First-principles data

According to PET-OMAD-S (machine-learned potential), Sn4Ge2PbSi in Pm has a volume per atom of 30.3 A^3/atom.